Calculated properties

1. GdCoGa5 (space group P4/mmm, no. 123): r2SCAN meta-GGA largest site-resolved magnetic moment 7.08 μB, magnetic polarization J 0.00 T, absolute value of the spin polarization at E_F 0.0 %, energy change from FM to the most stable non-FM ordering -21 meV per magnetic atom
2. USn2Sb (space group P4/mmm, no. 123): r2SCAN meta-GGA largest site-resolved magnetic moment 2.49 μB, magnetic polarization J 0.00 T, absolute value of the spin polarization at E_F 0.0 %, energy change from FM to the most stable non-FM ordering -99 meV per magnetic atom